First-principles data

crystal & space group & method & magnetization M [μB per atom] \\
\hline
PbCrF$_6$ & R-3m, No. 166 & PBEsol+SOC & 0.25 \\